Simulation summary

rev-vdW-DF2 gives MoF6 adsorbed on bare W(110) (coverage 0.88 per nm², intact) (remark: partly dissociated, with a bond stretched by over 18%; at best metastable, as a reacted form is lower in r2SCAN+rVV10) a shortest F_ads–W_surf bond distance of 2.04 angstrom.